First-principles data

With r2SCAN+rVV10, we obtain for one bismuth atom on an unsupported 1H-WSe₂ monolayer with a pair of selenium vacancies stacked directly above one another in the two faces (remark: this method missed its lab check) a binding energy at the global-minimum site with respect to the free atom, positive if bound of 2.29 eV, a relative energy of the permeation transition state (reference: isolated atom) of 0.70 eV, an adsorption energy at the most stable site relative to bulk Bi, negative if more stable than the bulk of 0.25 eV, a ΔETS for passing through the sheet (ref. bulk Bi) of 3.25 eV, an energy change from an adatom on the pristine sheet to the most stable site of -2.00 eV and an energy difference between the penetration transition state and an adatom on the pristine sheet, positive if the transition state is higher of 0.99 eV.